BaFeSi4O10 (P4/ncc) was studied in r2SCAN+U, where its mass density equals 3.35 g cm⁻³ and its E_hull (compound itself excluded from the hull) equals -1 meV per atom. In the lab, it shows a density of 3.404 g/cm³ (gillespite, calculated from cell, X-ray).
GdNiZnGa2Al (Cmcm) was studied in r2SCAN+rVV10, where its max. atomic moment equals 7.10 μ_B, its spontaneous magnetization equals 0.00 T, its abs(P(EF)) equals 0.0 % and its energy change from FM to the most stable non-FM ordering equals -14 meV per magnetic atom.
Mn₄Si (I4/m) (double counting: fixed, kelvin: 600) was studied in PBEsol+DMFT at 600 K with a fixed double counting, where its DMFT magnetic-ion character of the band-edge states (lesser of the two edge values, 0 if there is no gap or a broad band defines it) equals 0.0 %.
Mn4FeIr (P4/mmm) was studied in r2SCAN meta-GGA, where its magnetic moment per atom equals 1.0 μB/atom.
ThReO₄(PO₄) (I4̄m2) was studied in r2SCAN meta-GGA, where its E_form equals -2.6 eV/atom.
Within r2SCAN+rVV10, Rb₄SnCl₆ (R3̄c) is found to have a mass density of 3.14 g cm⁻³, an E_hull (compound itself excluded from the hull) of 16 meV per atom and a cohesive energy of the solid of 3.34 eV/atom.
Within r2SCAN+rVV10, Sr2ZrCl8 (C2/c) is found to have an E_form of -2.5 eV/atom.
Within r2SCAN+rVV10, Cs₂NiSe₄ (C2/m) is found to have a cohesive energy of the solid of 3.23 eV/atom.